Within r2SCAN, Ca2MnO3 (Immm) is found to have a lowest zone-center optical phonon frequency (negative if imaginary) of 176.5 1/cm. AlB₂N₃ (Cmc2₁, #36) (+3% biaxial strain in the (001) plane) was studied in PBEsol, where its calculated minimum vertical band gap equals 3.848 eV. Within r²SCAN+SOC, PbAlHf₄ (I422, #97) is found to have an atomic volume of 21.4 Å³/atom. Nb₂Zr₂CN (P2/m, #10) was studied in PBEsol, where its compression modulus equals 193 GPa.